{"formula": "Tl2PbZnBr6", "sg": "P1", "xc": "r²SCAN+rVV10", "nearest neighbours (Zn–Br) [Å]": 2.38, "nearest neighbours (Pb–Br) [Å]": 2.80, "nearest neighbours (Tl–Br) [Å]": 3.22}
{"formula": "Ac2AgAu3", "sg": "Pmm2, orthorhombic", "xc": "DFT-r2SCAN", "unscreened plasma energy of free electrons [eV]": 4.93, "least unscreened plasma energy over polarisations [eV]": 4.03, "lowest plasmon [eV]": 11.84, "plasmonic quality −ε1/ε2 at 633 nm": 1.4, "sunlight absorbed by an opaque piece [%]": 31, "daylight through a 10 nm film [%]": 45}
{"formula": "KNa2AuS2", "sg": "Pnnm", "xc": "r²SCAN+SOC", "valence spin splitting [meV]": 0.00, "valence spin splitting coefficient α [eV Å]": 0.00, "conduction spin splitting [meV]": 0.00, "conduction spin splitting coefficient α [eV Å]": 0.00}
{"formula": "Fe12CoGe3", "sg": "Pm-3m, cubic", "xc": "DFT-r2SCAN", "field gradient Vzz (Co) [×10²¹ V/m²]": 0.00, "field gradient Vzz (Ge) [×10²¹ V/m²]": 0.15, "field gradient's asymmetry (Ge)": 0.00, "quadrupole coupling size (Ge) [MHz]": 0.704, "highest NQR line (Ge) [MHz]": 0.117}